Simulation summary

K2TlPuF6 [P2_1/c] | r2SCAN+U | average K Bader charge 0.89 e | average Tl Bader charge 0.87 e | average Pu Bader charge 2.28 e | average F Bader charge -0.82 e
Sr5PbO6 [C2/m] | DFT (r2SCAN) | electron effective mass mn* (density of states) 1.7 m_e | CB effective density of states at 300 K 5.5e+19 per cm³ | ΔE to next CB 0.31 eV | hole eff. mass 2.5 m_e | density-of-states mass md* for holes 7.1 m_e | effective density of states at the valence band edge at 300 K 4.7e+20 per cm³
Sc4CBi2N [P-3m1] | DFT (r2SCAN) | closest Sc–N contact distance 2.27 Å | closest Sc–C contact distance 2.30 Å | closest Sc–Bi contact distance 3.14 Å
HfMnSb2 [P-3m1] | DFT (r2SCAN) | ratio of absorption cross-section to particle volume for a small sphere suspended in water at wavelengths of 400 to 700 nm 14 μm²/μm³ | ratio of absorption cross-section to particle volume for a small sphere suspended in water at wavelengths of 700 to 1350 nm 7.4 μm²/μm³
Rb2SrZn2S4 [C2/m] | r2SCAN+rVV10 | volume 25.9 Å^3/atom
AlPoCl [Pnnm] | r2SCAN+rVV10 | average Al Bader charge 1.99 e | average Po Bader charge -1.13 e | average Cl Bader charge -0.85 e
SrMg3Pd2 [P6/mmm] | DFT (r2SCAN) | ratio of absorption cross-section to particle volume for a small sphere suspended in water at wavelengths of 400 to 700 nm 41 μm²/μm³ | ratio of absorption cross-section to particle volume for a small sphere suspended in water at wavelengths of 700 to 1350 nm 2.6 μm²/μm³
MgCo3O6 [C2] | r2SCAN+U | linear pressure coefficient of Eg -20.2 meV/GPa | calculated band gap volume deformation potential 2.53 eV | calculated derivative of the smallest direct gap with respect to ln V 2.50 eV | relative change in magnetic moment per unit volumetric strain, (dM/M)/(dV/V) 2.67 | B 125 GPa
VH2P3O10 [P2_1/c] | r2SCAN+U | single-crystal elastic constant C46 -5.8 GPa
V7Ni6 [R-3m] | DFT (r2SCAN) | dNN(Ni–Ni) 2.30 Å | dNN(V–V) 2.30 Å | closest V–Ni contact distance 2.38 Å
NiPd2 [I4/mmm] | DFT (r2SCAN) | Ni 3d projected DOS at the Fermi level (states/eV per Ni atom) 1.24 | Pd 4d projected DOS at the Fermi level (states/eV per Pd atom) 0.51
MnAm2SbO7 [Imma] | r2SCAN+U | calculated band gap Eg 0.00 eV